gaseous Hf(NMe2)3(SMe)⁻, doublet, anion of: tris(dimethylamido)(methanethiolato)hafnium by ωB97X-D3(BJ) (remark: the ion is at best metastable) → Hirshfeld charge on the Hf atom 0.46 e, least positive Hirshfeld charge on one dimethylamido ligand -0.38 e, most positive Hirshfeld charge on one dimethylamido ligand -0.31 e, Hirshfeld charge on the methanethiolato ligand -0.44 e, Hirshfeld spin population on the Hf atom 0.68, lowest Hirshfeld spin population on one dimethylamido ligand 0.03